Calculated properties

1. CsNi3FeO8 in R-3m: r2SCAN+U shear modulus μ 29 GPa, elastic modulus (E) 74 GPa
2. V$_{4}$Mg$_{4}$Li$_{3}$KSi$_{16}$O$_{48}$ in P$\bar{1}$: r²SCAN shear modulus μ 24 GPa, elastic modulus (E) 61 GPa
3. SnAl$_{3}$CdAs$_{5}$ in P2$_{1}$: r2SCAN+rVV10 shear modulus μ 36 GPa, elastic modulus (E) 92 GPa
4. SbAsO3 in P21/c: r2SCAN+rVV10 shear modulus μ 10 GPa, elastic modulus (E) 25 GPa
5. GaRu$_{2}$Er$_{3}$Ge$_{2}$ in C2/m: r²SCAN shear modulus μ 52 GPa, elastic modulus (E) 136 GPa
6. SrMn$_{4}$P$_{6}$O$_{24}$ in R$\bar{3}$: r2SCAN+U shear modulus μ 69 GPa, elastic modulus (E) 165 GPa
7. Hf$_{6}$Cs$_{2}$P$_{3}$Te$_{6}$ in P$\bar{3}$1m: r2SCAN+rVV10 shear modulus μ 26 GPa, elastic modulus (E) 66 GPa
8. SrCaO$_{4}$H$_{2}$ in C2/m: r²SCAN shear modulus μ 17 GPa, elastic modulus (E) 44 GPa
9. CoMnAs$_{2}$ in P$\bar{6}$m2: r²SCAN shear modulus μ 55 GPa, elastic modulus (E) 141 GPa
10. PoO$_{4}$Te in C2/c: r2SCAN+rVV10 shear modulus μ 33 GPa, elastic modulus (E) 80 GPa
11. Ti$_{3}$N in R$\bar{3}$c: r²SCAN shear modulus μ 88 GPa, elastic modulus (E) 224 GPa
12. Ag$_{14}$Pd$_{3}$Eu$_{2}$ in R$\bar{3}$m: r²SCAN shear modulus μ 30 GPa, elastic modulus (E) 80 GPa
13. Ta$_{3}$CdBaTl$_{3}$O$_{14}$ in R$\bar{3}$m: PBEsol shear modulus μ 64 GPa, elastic modulus (E) 167 GPa
14. Cd$_{7}$TcAs$_{16}$ in I222: r2SCAN+rVV10 shear modulus μ 18 GPa, elastic modulus (E) 49 GPa
15. Al$_{4}$ThC$_{4}$ in I4/m: r2SCAN+rVV10 shear modulus μ 114 GPa, elastic modulus (E) 282 GPa
16. CoPt8 in I4/mmm: r²SCAN shear modulus μ 87 GPa, elastic modulus (E) 234 GPa